Computed values

We ran DFT (PBEsol) on EuSrSi4 (I-4m2) and found that its formation enthalpy is -0.53 eV per atom.